Computed values

Calculations on an O atom (bonded to 3 In and 1 Ga; 3.06 Å from the defect) at an O vacancy holding two H (charge +2; as one H on metal and a hydroxyl; the missing O was bonded to 2 In, 1 Ga and 1 Zn; nearest metals Ga at 1.7 Å, Zn at 2.2 Å, In at 2.3 Å, In at 2.3 Å and In at 3.7 Å) in amorphous InGaZnO4 (cooled at 270 K/ps) with DFT (r2SCAN) (remark: not checked against measurements; a learned potential made the glass; without the cell's charged background, about 0.2 eV higher per unit of positive charge; with the core hole its sign may differ) yield an O 1s binding energy shift without final-state effects, relative to the O average in the defect-free film of 0.16 eV and an initial-state O 1s core-level binding energy shift relative to the same atom in the defect-free structure of 0.21 eV.